Computed values

1. Al$_{2}$Ga$_{3}$P$_{3}$Sb$_{2}$ (No. 8), Ge dopant on a P site ($\mathrm{Ge_{P}}$) (site 2 of 2), 1 out of 9: r2SCAN+SOC (remark: doubtful: it includes the strain energy of another functional's geometry) substitution energy 1.52 eV